| crystal | functional | remark | surface migration energy by the hopping mechanism, second easiest direction [eV] |
|---|---|---|---|
| single Sb adatom on clean Si(100)-p(2×2) with buckled dimers | rev-vdW-DF2 | the same calculation in r2SCAN+rVV10 missed its lab check on barriers; the search for paths was incomplete; the adatom is metastable, as it's lower once it enters or rearranges the surface; probably depends on the cell's size | 0.859 |